First-principles data

According to GGA-PBEsol, a single Mo adatom on the Cu(111) surface whose outermost layer is one-quarter Al (remark: the same calculation in r2SCAN+rVV10 missed its lab check on metal adatoms; the added element's arrangement is assumed) has an adatom adsorption energy, E_ads = E(slab+atom) − E(slab) − E(atom) of -3.083 eV.
At the HSE06 on r²SCAN+rVV10 geometries level, the (100) 180° domain wall in orthorhombic Pca21 ZrO₂ (half-unit-cell shift of the polar layers, tetragonal pattern preserved, -2% biaxial strain transverse to the polar axis) (remark: not checked against measurements; the cell's two walls may interact) shows a domain wall energy density of 379.8 mJ/m².